First-principles data

crystal, space group, system, theory, remark, result
amorphous InGaZnO4 (cooled at 270 K/ps), -, "O atom (of a hydroxyl; neighbours Zn at 2.09 Å (which has 4 O), In at 2.18 Å (5 O), In at 2.23 Å (5 O); H at 1.027 Å; 1.03 Å from the defect) at interstitial H (charge +1; as a hydroxyl; nearest metals In at 2.4 Å, In at 2.6 Å, Zn at 2.8 Å, Zn at 2.8 Å and Ga at 2.8 Å), 1 eV broadening, energy scale calibrated to ZnO's measured peak", r2SCAN with a full core hole, not checked against measurements; a learned potential made the glass, "O K-edge XANES peak height (absolute cross section, peak 1 of 3) 0.69 Mb; maximum cross-section σ_max of O K-edge absorption peak 2 of 3 1.03 Mb; O K-edge absorption cross section at the 3rd of 3 peaks 0.43 Mb"
Pt2In3, "P-3m1, no. 164", r²SCAN geometry, HSE06 + Boltzmann transport with a constant relaxation time, the same calculation in r2SCAN missed its lab check on Hall coefficients for a constant mean free path, "weak-field ordinary Hall coefficient at 295 K with the magnetic field along the a axis 4.61 ×10⁻¹⁰ m³/C; low-field ordinary R_H (295 K, H ∥ c) 5.27 ×10⁻¹⁰ m³/C; ordinary Hall coefficient R_0 in the weak-field limit at 295 K, averaged over directions (negative for electron-like carriers) 4.83 ×10⁻¹⁰ m³/C"
interstitial H2 in amorphous InGaZnO_x (In:Ga:Zn = 3:2:1), -, -, HSE06 (relaxed in HSE06), a learned potential made the glass; not checked against measurements, "site-to-site standard deviation of the lowest barrier for splitting H2 into one metal-bonded hydrogen and a hydroxyl group in a single hop (sites beside voids, charge 0) 0.16 eV; standard deviation across sites next to voids of the minimum single-jump diffusion barrier of H2 (q = 0) 0.44 eV"
C2H4 on the 0.5 ML threefold-O (2×1) precovered Mo(110) surface, -, "adsorbed as the whole molecule, 0.89 per square nanometre", vdW-DF2, a bond of the surface opens, length of the shortest adsorbate-to-surface C-Mo bond 2.35 Å